[DFT-r2SCAN] CaCu4Mg8 (I4/mmm): mean Bader charge (Ca) = 1.30 e, mean Bader charge (Mg) = 1.20 e, mean Bader charge (Cu) = -2.71 e
[DFT-r2SCAN] LaPd2Sr (P2_1/m): mean Bader charge (Sr) = 1.30 e, mean Bader charge (La) = 1.40 e, mean Bader charge (Pd) = -1.35 e
[r2SCAN+rVV10] AgMgIn4Se8 (R3m): mean Bader charge (Ag) = 0.38 e, mean Bader charge (Mg) = 1.67 e, mean Bader charge (In) = 1.23 e, mean Bader charge (Se) = -0.87 e
[r2SCAN+rVV10] AlCeRbS4 (P2_1/m): mean Bader charge (Rb) = 0.84 e, mean Bader charge (Ce) = 1.99 e, mean Bader charge (Al) = 2.34 e, mean Bader charge (S) = -1.29 e
[DFT-r2SCAN] F6K2LaNa (P2_1/c): mean Bader charge (K) = 0.89 e, mean Bader charge (Na) = 0.91 e, mean Bader charge (La) = 2.30 e, mean Bader charge (F) = -0.83 e
[r2SCAN+rVV10] GaHg3I (P1): mean Bader charge (Hg) = -0.01 e, mean Bader charge (Ga) = 0.46 e, mean Bader charge (I) = -0.43 e
[DFT-r2SCAN] Ce2IrRh (P2_1/m): mean Bader charge (Ce) = 1.33 e, mean Bader charge (Rh) = -1.16 e, mean Bader charge (Ir) = -1.50 e
[r2SCAN+U] Cu3O12Ta2Ti2 (C2/m): mean Bader charge (Cu) = 1.24 e, mean Bader charge (Ti) = 2.43 e, mean Bader charge (Ta) = 3.05 e, mean Bader charge (O) = -1.22 e
[DFT-r2SCAN] Hf3N2 (R3m): mean Bader charge (Hf) = 1.34 e, mean Bader charge (N) = -1.94 e
[DFT-r2SCAN] Ba12Pd6Ag (Im-3): mean Bader charge (Ba) = 0.92 e, mean Bader charge (Pd) = -1.46 e, mean Bader charge (Ag) = -1.48 e
[DFT-r2SCAN] Cu2HfIn (Fm-3m): mean Bader charge (Cu) = -0.72 e, mean Bader charge (Hf) = 1.47 e, mean Bader charge (In) = -0.03 e
[r2SCAN+rVV10] Rb2InSbI6 (R3): mean Bader charge (Rb) = 0.87 e, mean Bader charge (In) = 0.69 e, mean Bader charge (Sb) = 0.98 e, mean Bader charge (I) = -0.57 e
[r2SCAN+rVV10] NiPuRbSe3 (P2_1/m): mean Bader charge (Rb) = 0.81 e, mean Bader charge (Ni) = 0.45 e, mean Bader charge (Pu) = 1.76 e, mean Bader charge (Se) = -1.01 e
[r2SCAN+U] Rb3Zn2CoF9 (P-3m1): mean Bader charge (Rb) = 0.90 e, mean Bader charge (Zn) = 1.52 e, mean Bader charge (Co) = 1.54 e, mean Bader charge (F) = -0.81 e
[DFT-r2SCAN] Rb2TiF6 (P63mc): mean Bader charge (Rb) = 0.93 e, mean Bader charge (Ti) = 2.52 e, mean Bader charge (F) = -0.73 e
[r2SCAN+rVV10] AlCuIn4Se8 (P-42m): mean Bader charge (Cu) = 0.40 e, mean Bader charge (In) = 1.11 e, mean Bader charge (Al) = 2.21 e, mean Bader charge (Se) = -0.88 e
[DFT-r2SCAN] HfMgO4Zn (Imma): mean Bader charge (Mg) = 1.75 e, mean Bader charge (Zn) = 1.34 e, mean Bader charge (Hf) = 2.66 e, mean Bader charge (O) = -1.44 e
[DFT-r2SCAN] F11PaRa2 (Ibam): mean Bader charge (Ra) = 1.82 e, mean Bader charge (Pa) = 3.31 e, mean Bader charge (F) = -0.63 e
[DFT-r2SCAN] B2 YbZn (Pm-3m): mean Bader charge (Yb) = 1.19 e, mean Bader charge (Zn) = -1.19 e
[r2SCAN+rVV10] GeMnOSe (P4/nmm): mean Bader charge (Mn) = 1.25 e, mean Bader charge (Ge) = 1.06 e, mean Bader charge (O) = -1.26 e, mean Bader charge (Se) = -1.05 e
[DFT-r2SCAN] AlBe2Zr2 (P4/mbm): mean Bader charge (Zr) = 1.18 e, mean Bader charge (Al) = -0.77 e
[DFT-r2SCAN] Ca3Mg3Zn (P21/m): mean Bader charge (Ca) = 1.21 e, mean Bader charge (Mg) = -0.41 e, mean Bader charge (Zn) = -2.41 e
[r2SCAN+rVV10] Cl2H2Mg (C2/m): mean Bader charge (Mg) = 1.74 e, mean Bader charge (H) = 0.00 e, mean Bader charge (Cl) = -0.87 e
[DFT-r2SCAN] LaNiZn (P-62m): mean Bader charge (La) = 1.25 e, mean Bader charge (Ni) = -0.94 e, mean Bader charge (Zn) = -0.31 e